Calculated properties

compound & case & functional & remark & result \\
\hline
nitrogen-on-oxygen substitutional defect in InGaZnO$_4$ (amorphous, low density, 5.24 g/cm³) & at an O site originally bonded to Zn at 2.00 Å, In at 2.04 Å, In at 2.05 Å, Fermi level at the conduction band minimum, against ½N2 and ½O2 & HSE06 & a learned potential made the glass; not checked against measurements, and a related check on crystals missed; one site in one model & formation energy of the defect in the +1 charge state 5.02 eV; formation energy of the defect in the -1 charge state 3.67 eV \\
a-InGaZnO (In:Ga:Zn = 10:1:1) with one O atom replaced by Cl & at an O site originally bonded to In at 2.15 Å, In at 2.15 Å, In at 2.21 Å, In at 2.21 Å, Fermi level at the conduction band minimum, against ½Cl2 and ½O2 & HSE06 & a learned potential made the glass; not checked against measurements; one site in one model & formation energy of the defect in the +1 charge state 2.68 eV \\
a-InGaZnO (In:Ga:Zn = 1:1:2) with one O atom replaced by Cl & at an O site originally bonded to Ga at 1.90 Å, Zn at 2.08 Å, In at 2.09 Å, Zn at 2.25 Å, Fermi level at the conduction band minimum, against ½Cl2 and ½O2 & DD-PBE0 & a learned potential made the glass; not checked against measurements; one site in one model & formation energy of the defect in the +1 charge state 2.05 eV \\
SiCl$_2$CH$_3$* on Si-terminated NiSi$_2$(111) & - & RPBE//rev-vdW-DF2 & the same calculation in rev-vdW-DF2 missed its lab check & formation energy with CH$_4$(g), SiH$_4$(g), HCl(g) and H$_2$(g) as reference species -1.36 eV \\
NH$_2$ adsorbed on ethylbenzene-precovered Mo(110) (1.1 PhEt/nm²) & 1.75 nm² cell, PhEt: ethylbenzene & r²SCAN+rVV10//rev-vdW-DF2 & the same calculation in rev-vdW-DF2 missed its lab check on clean surfaces & energy of formation from NH$_3$(g) and H$_2$(g) -1.26 eV \\
AlH(CH$_3$)$_2$Br adsorbed on Al-terminated γ-TiAl(110) & - & RPBE//rev-vdW-DF2 & the same calculation in rev-vdW-DF2 missed its lab check; a bond is so stretched that an adsorbate may be little more than its pieces; some starts fell apart, so it may be short-lived & formation energy w.r.t. Al(s) + HBr(g) + CH$_4$(g) + H$_2$(g) -0.12 eV \\
CH$_2$CC_ads on ruthenium (0001) & - & RPBE//rev-vdW-DF2 & the same calculation in rev-vdW-DF2 missed its lab check & energy of formation from CH$_4$(g) and H$_2$(g) 4.05 eV \\
SiClOCH(CH$_2$N(CH$_3$)$_2$)(CH$_3$) adsorbed on the nickel-terminated (100) surface of δ-phase Ni$_2$Si (indexed with b < a < c) & - & rev-vdW-DF2 & this method missed its lab check & formation energy (against CH4(g), NH3(g), H2O(g), SiH4(g), HCl(g) and H2(g)) 0.44 eV \\
SiHBr adsorbed on Si-terminated Mo3Si(110) & - & rev-vdW-DF2 & this method missed its lab check; some starts fell apart, so it may be short-lived & formation energy taking SiH$_4$(g), HBr(g) and H$_2$(g) as reference states -1.85 eV \\
near-interface oxygen vacancy in a-Al$_2$O$_3$/a-InGaZnO$_4$ & 1.4 Å into the amorphous Al2O3 from interface 2, at a site bonded to 3 Al, Fermi level at the VBM of amorphous InGaZnO4, against O2 molecules & r2SCAN & one site in one model; not checked against measurements & formation energy, charge state +1 5.15 eV; formation energy, charge state 0 6.88 eV \\
CHCC adsorbed on the Al/Ir-terminated IrAl(110) surface & - & rev-vdW-DF2 & this method missed its lab check & energy of formation from CH$_4$(g) and H$_2$(g) 5.20 eV \\
CH3CH2CH2 adsorbed on Si-terminated tetragonal MoSi2(112) & - & RPBE//rev-vdW-DF2 & the same calculation in rev-vdW-DF2 missed its lab check & energy of formation from CH$_4$(g) and H$_2$(g) 1.66 eV \\
Mo(N(CH$_3$)$_2$)2 adsorbed on the Si-terminated Mo$_5$Si$_3$(110) surface & - & optB88-vdW//rev-vdW-DF2 & the same calculation in rev-vdW-DF2 missed its lab check & formation energy w.r.t. Mo(s) + CH$_4$(g) + NH$_3$(g) + H$_2$(g) 2.68 eV \\
CH3C(CH3)OH adsorbed on W(110) & - & r²SCAN+rVV10//rev-vdW-DF2 & the same calculation in rev-vdW-DF2 missed its lab check & formation energy taking CH$_4$(g), H$_2$O(g) and H$_2$(g) as reference states 1.61 eV \\
CHCHO_ads on iridium (111) & - & r²SCAN+rVV10//rev-vdW-DF2 & the same calculation in rev-vdW-DF2 missed its lab check & formation energy taking CH$_4$(g), H$_2$O(g) and H$_2$(g) as reference states 2.10 eV \\
interstitial F in amorphous In-Zn oxide (In:Zn = 2:1) & at a site where it rests at charge -1 as a fluoride ion, with F bonded to Zn at 2.04 Å, In at 2.25 Å, Zn at 2.26 Å, Fermi level at the conduction band minimum, against ½F2 & DD-PBE0 & a learned potential made the glass; not checked against measurements; one site in one model & formation energy of the defect in the -1 charge state -3.01 eV \\